Calculated properties

| Compound | Space group | Case | Functional | Remark | Result |
|---|---|---|---|---|---|
| ScY₃O₆ | #148 | Scᵢ defect | HSE | further charges may be stable | ZPL energy for hole capture by the +2 charge state 4.28 eV; Franck–Condon shift for hole capture at charge +2 1.33 eV; ⟨ħω⟩ (h⁺ capture, initial q = +2) 52 meV; S (Huang–Rhys, lower bound) for h⁺ capture at q = +2 25.7; classical NMP hole-capture barrier (initial charge state +2) 1.64 eV; peak photon energy emitted if hole capture by the +2 charge state is radiative 2.95 eV |
| 2H-WS2 | P63/mmc | Cl on S's site next to Nb on W's site | r²SCAN | - | lowest obtained energy ΔE_min at 3.96 Å defect spacing and charge 0, measured from the closest-pair configuration 0.33 eV; lowest obtained energy ΔE_min at 4.6 Å defect spacing and charge 0, measured from the closest-pair configuration 0.56 eV; lowest obtained energy ΔE_min at 5.06 Å defect spacing and charge 0, measured from the closest-pair configuration 0.35 eV |